Simulation summary

## amorphous In-Zn oxide (In:Zn = 1:2), In atom (neighbours O at 2.07, 2.12, 2.17 and 2.17 Å; nearest metal Zn at 3.09 Å; 1.96 Å from the defect) at an O vacancy (charge +1; the missing O was bonded to 4 In; nearest metals In at 1.9 Å, In at 2.0 Å, In at 2.5 Å, Zn at 2.9 Å and In at 3.0 Å)
DFT (r2SCAN) results
remark: a learned potential made the glass; it may ionize in a larger cell; this form is never the stable one in HSE06
site-projected s spin magnetisation (PAW sphere): 0.023 electrons
p-orbital spin population in the atom's PAW sphere: 0.016 electrons
on-site d spin population (PAW sphere): 0.009 electrons

## amorphous gallium zinc oxide with an atomic Ga:Zn ratio of 2:1, O atom (neighbours Ga at 1.85 Å (which has 4 O), Ga at 1.87 Å (4 O), Zn at 1.94 Å (4 O); 5.59 Å from the defect) at an O vacancy holding one H (charge 0; as H on metal; the missing O was bonded to 2 Ga and 2 Zn; nearest metals Zn at 1.7 Å, Ga at 2.1 Å, Zn at 2.4 Å, Ga at 2.5 Å and Ga at 3.5 Å)
LAK on r2SCAN geometries results
remark: a learned potential made the glass; this form is never the stable one in HSE06
site-projected s spin magnetisation (PAW sphere): 0.011 electrons
p-orbital spin population in the atom's PAW sphere: 0.056 electrons

## amorphous indium zinc oxide with an atomic In:Zn ratio of 1:1, In atom (neighbours O at 2.06, 2.06, 2.13, 2.15 and 2.46 Å; nearest metal Zn at 2.77 Å; 2.12 Å from the defect) at an O vacancy (charge +1; the missing O was bonded to 3 In and 1 Zn; nearest metals Zn at 1.8 Å, In at 2.1 Å, In at 2.1 Å, In at 2.9 Å and In at 3.1 Å)
DFT (r2SCAN) results
remark: a learned potential made the glass; it may ionize in a larger cell; this form is never the stable one in HSE06
site-projected s spin magnetisation (PAW sphere): -0.001 electrons
p-orbital spin population in the atom's PAW sphere: 0.003 electrons
on-site d spin population (PAW sphere): 0.007 electrons

## amorphous InGaZnO4, O atom (neighbours Ga at 1.84 Å (which has 3 O), Zn at 1.95 Å (4 O), Zn at 2.09 Å (4 O), In at 2.56 Å (6 O); 3.19 Å from the defect) at an O vacancy (charge +1; the missing O was bonded to 1 Ga and 2 Zn; nearest metals Ga at 1.7 Å, Zn at 2.1 Å, Zn at 2.4 Å, Ga at 3.2 Å and Ga at 3.4 Å)
LAK on r2SCAN geometries results
remark: a learned potential made the glass; it may ionize in a larger cell; this form is never the stable one in HSE06
site-projected s spin magnetisation (PAW sphere): 0.006 electrons
p-orbital spin population in the atom's PAW sphere: 0.058 electrons

## amorphous 1:2:1 indium-gallium-zinc oxide, Ga atom (neighbours O at 1.86, 1.97 and 1.99 Å; nearest metal Zn at 3.16 Å; 1.67 Å from the defect) with the most spin in its sphere at an O vacancy (charge +1; the missing O was bonded to 3 Ga; nearest metals Ga at 1.7 Å, Ga at 2.7 Å, Ga at 3.2 Å, Zn at 3.3 Å and Zn at 3.4 Å)
LAK on r2SCAN geometries results
remark: a learned potential made the glass; this form is never the stable one in HSE06
site-projected s spin magnetisation (PAW sphere): 0.195 electrons
p-orbital spin population in the atom's PAW sphere: 0.108 electrons
on-site d spin population (PAW sphere): 0.000 electrons

## amorphous 3:1:1 indium-gallium-zinc oxide, O atom (neighbours Ga at 1.83 Å (which has 3 O), Zn at 2.03 Å (5 O), In at 2.20 Å (6 O), In at 2.64 Å (6 O); 2.82 Å from the defect) at an O vacancy (charge +1; the missing O was bonded to 2 In, 1 Ga and 1 Zn; nearest metals Ga at 1.9 Å, In at 2.4 Å, In at 2.5 Å, Zn at 2.5 Å and In at 3.6 Å)
LAK on r2SCAN geometries results
remark: a learned potential made the glass; it may ionize in a larger cell; this form is never the stable one in HSE06
site-projected s spin magnetisation (PAW sphere): 0.006 electrons
p-orbital spin population in the atom's PAW sphere: 0.041 electrons

## amorphous indium gallium oxide with an atomic In:Ga ratio of 1:5, Ga atom (neighbours O at 1.85, 1.89 and 1.90 Å; H at 1.66 Å; nearest metal Ga at 2.75 Å; 1.66 Å from the defect) at an O vacancy holding one H (charge 0; as H on metal; the missing O was bonded to 3 Ga; nearest metals Ga at 1.8 Å, Ga at 1.9 Å, Ga at 2.2 Å, Ga at 3.3 Å and In at 3.9 Å)
HSE06 on r2SCAN geometries results
remark: a learned potential made the glass; the structure isn't a minimum in HSE06; this form is never the stable one in HSE06
site-projected s spin magnetisation (PAW sphere): 0.011 electrons
p-orbital spin population in the atom's PAW sphere: 0.018 electrons
on-site d spin population (PAW sphere): 0.009 electrons

## amorphous indium zinc oxide with an atomic In:Zn ratio of 1:5, Zn atom (neighbours O at 1.89, 1.92 and 2.07 Å; H at 1.71 Å; nearest metal Zn at 2.69 Å; 1.71 Å from the defect) at interstitial H (charge 0; as H on metal; nearest metals Zn at 1.7 Å, Zn at 1.8 Å, Zn at 2.1 Å, Zn at 3.0 Å and Zn at 3.1 Å)
HSE06 on r2SCAN geometries results
remark: a learned potential made the glass; the structure isn't a minimum in HSE06; this form is never the stable one in HSE06
site-projected s spin magnetisation (PAW sphere): 0.001 electrons
p-orbital spin population in the atom's PAW sphere: 0.026 electrons
on-site d spin population (PAW sphere): 0.032 electrons

## amorphous 1:3:2 indium-gallium-zinc oxide, O atom (neighbours Ga at 1.96 Å (which has 5 O), In at 2.18 Å (6 O), Zn at 2.29 Å (5 O); H at 0.990 Å; 0.99 Å from the defect) at an O vacancy holding two H (charge +1; as one H on metal and a hydroxyl; the missing O was bonded to 2 Ga and 2 Zn; nearest metals Zn at 1.7 Å, Ga at 1.9 Å, Ga at 2.3 Å, Zn at 2.5 Å and Ga at 3.4 Å)
HSE06 on r2SCAN geometries results
remark: a learned potential made the glass; it may ionize in a larger cell; this form is never the stable one in HSE06
site-projected s spin magnetisation (PAW sphere): 0.007 electrons
p-orbital spin population in the atom's PAW sphere: 0.064 electrons

## amorphous 2:1:3 indium-gallium-zinc oxide, In atom (neighbours O at 2.06, 2.09, 2.11, 2.13 and 2.17 Å; nearest metal Ga at 2.86 Å; 4.71 Å from the defect) at an O vacancy holding one H (charge 0; as H on metal; the missing O was bonded to 1 In and 3 Zn; nearest metals Zn at 1.9 Å, Zn at 2.2 Å, In at 2.2 Å, Zn at 2.4 Å and Zn at 3.2 Å)
LAK on r2SCAN geometries results
remark: a learned potential made the glass; it may ionize in a larger cell; this form is never the stable one in HSE06
site-projected s spin magnetisation (PAW sphere): 0.004 electrons
p-orbital spin population in the atom's PAW sphere: 0.003 electrons
on-site d spin population (PAW sphere): 0.001 electrons

## amorphous 1:1:2 indium-gallium-zinc oxide, O atom (neighbours Ga at 1.82 Å (which has 3 O), Zn at 1.96 Å (4 O), In at 2.02 Å (4 O); 2.8 Å from the defect) at an O vacancy holding one H (charge 0; as H on metal; the missing O was bonded to 2 Ga and 1 Zn; nearest metals Ga at 1.9 Å, Zn at 2.5 Å, Ga at 2.7 Å, Zn at 3.1 Å and Zn at 3.2 Å)
DFT (r2SCAN) results
remark: a learned potential made the glass; this form is never the stable one in HSE06
site-projected s spin magnetisation (PAW sphere): 0.005 electrons
p-orbital spin population in the atom's PAW sphere: 0.049 electrons

## amorphous indium gallium oxide with an atomic In:Ga ratio of 1:1, Ga atom (neighbours O at 1.78, 1.79 and 1.90 Å; nearest metal In at 2.93 Å; 1.79 Å from the defect) at an O vacancy (charge +1; the missing O was bonded to 1 In and 2 Ga; nearest metals In at 1.5 Å, Ga at 1.8 Å, Ga at 3.5 Å, Ga at 3.5 Å and In at 3.5 Å)
DFT (r2SCAN) results
remark: a learned potential made the glass; this form is never the stable one in HSE06
site-projected s spin magnetisation (PAW sphere): 0.028 electrons
p-orbital spin population in the atom's PAW sphere: 0.061 electrons
on-site d spin population (PAW sphere): 0.016 electrons

## amorphous gallium zinc oxide with an atomic Ga:Zn ratio of 1:1, H atom (neighbours Zn at 1.78 Å (which has 3 O), Zn at 1.80 Å (3 O); nearest O at 2.45 and 2.48 Å; H at 1.52 Å) at an O vacancy holding two H (charge +1; as two H on metals; the missing O was bonded to 2 Ga and 1 Zn; nearest metals Ga at 2.0 Å, Zn at 2.0 Å, Ga at 2.4 Å, Zn at 3.1 Å and Ga at 3.2 Å)
DFT (r2SCAN) results
remark: a learned potential made the glass; the structure isn't a minimum in HSE06; this form is never the stable one in HSE06
site-projected s spin magnetisation (PAW sphere): 0.118 electrons

## amorphous indium zinc oxide with an atomic In:Zn ratio of 2:1, In atom (neighbours O at 2.12, 2.15, 2.19, 2.20 and 2.25 Å; nearest metal In at 3.17 Å; 4.87 Å from the defect) at an O vacancy (charge +1; the missing O was bonded to 3 In; nearest metals In at 1.9 Å, In at 2.1 Å, In at 2.2 Å, Zn at 3.5 Å and Zn at 3.6 Å)
HSE06 on r2SCAN geometries results
remark: a learned potential made the glass; the structure isn't a minimum in HSE06; it may ionize in a larger cell; this form is never the stable one in HSE06
site-projected s spin magnetisation (PAW sphere): 0.003 electrons
p-orbital spin population in the atom's PAW sphere: 0.001 electrons
on-site d spin population (PAW sphere): 0.000 electrons

## amorphous 3:2:1 indium-gallium-zinc oxide, In atom (neighbours O at 2.04, 2.05, 2.05 and 2.12 Å; nearest metal Ga at 3.28 Å; 2.5 Å from the defect) at an O vacancy (charge +1; the missing O was bonded to 3 In and 1 Ga; nearest metals In at 1.9 Å, In at 2.3 Å, In at 2.5 Å, Ga at 2.8 Å and In at 3.8 Å)
LAK on r2SCAN geometries results
remark: a learned potential made the glass; it may ionize in a larger cell; this form is never the stable one in HSE06
site-projected s spin magnetisation (PAW sphere): 0.007 electrons
p-orbital spin population in the atom's PAW sphere: 0.000 electrons
on-site d spin population (PAW sphere): 0.003 electrons

## amorphous indium zinc oxide with an atomic In:Zn ratio of 5:1, Zn atom (neighbours O at 1.98, 2.03, 2.03 and 2.09 Å; H at 1.85 Å; nearest metal Zn at 2.98 Å; 1.85 Å from the defect) at interstitial H (charge 0; as H on metal; nearest metals Zn at 1.9 Å, Zn at 2.8 Å, Zn at 3.0 Å, In at 3.0 Å and In at 3.1 Å)
HSE06 on r2SCAN geometries results
remark: a learned potential made the glass; this form is never the stable one in HSE06
site-projected s spin magnetisation (PAW sphere): -0.008 electrons
p-orbital spin population in the atom's PAW sphere: 0.006 electrons
on-site d spin population (PAW sphere): 0.036 electrons

## amorphous 2:3:1 indium-gallium-zinc oxide, O atom (neighbours Zn at 1.97 Å (which has 4 O), In at 2.13 Å (5 O), In at 2.25 Å (6 O), In at 2.49 Å (4 O); 2.1 Å from the defect) at an O vacancy (charge +1; the missing O was bonded to 2 In and 1 Ga; nearest metals In at 1.7 Å, Ga at 1.8 Å, In at 2.5 Å, Ga at 2.9 Å and Zn at 3.0 Å)
HSE06 on r2SCAN geometries results
remark: a learned potential made the glass; this form is never the stable one in HSE06
site-projected s spin magnetisation (PAW sphere): 0.010 electrons
p-orbital spin population in the atom's PAW sphere: 0.067 electrons

## amorphous gallium zinc oxide with an atomic Ga:Zn ratio of 1:2, O atom (neighbours Ga at 1.87 Å (which has 4 O), Zn at 1.98 Å (4 O), Zn at 2.03 Å (4 O), Zn at 2.15 Å (4 O); 2.49 Å from the defect) at interstitial H (charge 0; as H on metal; nearest metals Zn at 1.7 Å, Zn at 1.9 Å, Zn at 2.9 Å, Zn at 3.0 Å and Ga at 3.1 Å)
DFT (r2SCAN) results
remark: a learned potential made the glass; this form is never the stable one in HSE06
site-projected s spin magnetisation (PAW sphere): 0.005 electrons
p-orbital spin population in the atom's PAW sphere: 0.092 electrons

## amorphous indium zinc oxide with an atomic In:Zn ratio of 1:3, Zn atom (neighbours O at 2.06, 2.06, 2.07, 2.11 and 2.12 Å; H at 2.13 Å; nearest metal Zn at 2.77 Å; 2.13 Å from the defect) at interstitial H (charge 0; as H on metal; nearest metals Zn at 1.7 Å, Zn at 2.1 Å, Zn at 2.8 Å, Zn at 3.0 Å and Zn at 3.1 Å)
DFT (r2SCAN) results
remark: a learned potential made the glass; the structure isn't a minimum in HSE06; this form is never the stable one in HSE06
site-projected s spin magnetisation (PAW sphere): -0.004 electrons
p-orbital spin population in the atom's PAW sphere: -0.002 electrons
on-site d spin population (PAW sphere): 0.014 electrons

## amorphous In-Ga-Zn oxide (In:Ga:Zn = 2:1:2), Ga atom (neighbours O at 1.81, 1.85, 1.90 and 1.93 Å; nearest metal Zn at 3.09 Å; 4.44 Å from the defect) at an O vacancy (charge +1; the missing O was bonded to 2 Ga and 1 Zn; nearest metals Ga at 1.6 Å, Zn at 2.2 Å, Ga at 2.7 Å, Zn at 2.9 Å and Ga at 3.4 Å)
HSE06 on r2SCAN geometries results
remark: a learned potential made the glass; this form is never the stable one in HSE06
site-projected s spin magnetisation (PAW sphere): 0.004 electrons
p-orbital spin population in the atom's PAW sphere: 0.004 electrons
on-site d spin population (PAW sphere): 0.001 electrons

## amorphous gallium zinc oxide with an atomic Ga:Zn ratio of 1:5, Zn atom (neighbours O at 1.89, 2.00, 2.01 and 2.05 Å; nearest metal Zn at 2.82 Å; 2.89 Å from the defect) at interstitial H (charge 0; as H on metal; nearest metals Zn at 1.8 Å, Zn at 1.8 Å, Zn at 2.7 Å, Zn at 2.9 Å and Zn at 2.9 Å)
DFT (r2SCAN) results
remark: a learned potential made the glass; this form is never the stable one in HSE06
site-projected s spin magnetisation (PAW sphere): -0.001 electrons
p-orbital spin population in the atom's PAW sphere: -0.001 electrons
on-site d spin population (PAW sphere): 0.002 electrons

## amorphous 1:3:6 indium-gallium-zinc oxide, O atom (neighbours Ga at 1.78 Å (which has 3 O), Zn at 1.90 Å (4 O), Zn at 1.97 Å (5 O); 2.91 Å from the defect) at an O vacancy (charge +1; the missing O was bonded to 1 Ga and 3 Zn; nearest metals Ga at 1.8 Å, Zn at 1.9 Å, Zn at 2.1 Å, Zn at 2.6 Å and Zn at 3.3 Å)
DFT (r2SCAN) results
remark: a learned potential made the glass; this form is never the stable one in HSE06
site-projected s spin magnetisation (PAW sphere): 0.004 electrons
p-orbital spin population in the atom's PAW sphere: 0.078 electrons

## amorphous In-Ga-Zn oxide (In:Ga:Zn = 4:1:1), O atom (neighbours In at 2.10 Å (which has 4 O), In at 2.12 Å (4 O), In at 2.27 Å (6 O), In at 2.36 Å (6 O); 2.73 Å from the defect) at an O vacancy (charge +1; the missing O was bonded to 4 In; nearest metals In at 1.8 Å, In at 2.1 Å, In at 2.2 Å, In at 2.6 Å and In at 3.6 Å)
DFT (r2SCAN) results
remark: a learned potential made the glass; this form is never the stable one in HSE06
site-projected s spin magnetisation (PAW sphere): 0.007 electrons
p-orbital spin population in the atom's PAW sphere: 0.064 electrons

## amorphous In-Ga oxide (In:Ga = 1:2), O atom (neighbours Ga at 1.87 Å (which has 4 O), Ga at 1.91 Å (4 O), Ga at 1.98 Å (4 O); H at 2.28 Å; 2.28 Å from the defect) at interstitial H (charge 0; as H on metal; nearest metals Ga at 2.1 Å, Ga at 2.5 Å, In at 2.5 Å, Ga at 2.6 Å and Ga at 3.1 Å)
DFT (r2SCAN) results
remark: a learned potential made the glass; this form is never the stable one in HSE06
site-projected s spin magnetisation (PAW sphere): 0.004 electrons
p-orbital spin population in the atom's PAW sphere: 0.061 electrons